Simulation summary

crystal  space group  theory  remark  energy of mixing from Ti and Ta in the P6/mmm structure [meV/atom]
Ta₂Ti  P6₃/mmc, hexagonal  LAK  doubtful: it includes the strain energy of another functional's geometry  12.14